amorphous InGaZnO4, Zn atom (bonded to 4 O; 3.53 Å from the defect) at an O vacancy holding one H (charge +1; as H on metal; the missing O was bonded to 1 In, 2 Ga and 1 Zn; nearest metals Zn at 2.0 Å, Ga at 2.2 Å, In at 2.3 Å, Zn at 3.3 Å and Ga at 3.4 Å)
functional: r2SCAN meta-GGA
remark: such values missed their lab check; a learned potential made the glass; includes a lasting rearrangement of the glass
⁶⁷Zn NQCC (C_Q): 24.7 MHz
quadrupole asymmetry parameter η: 0.89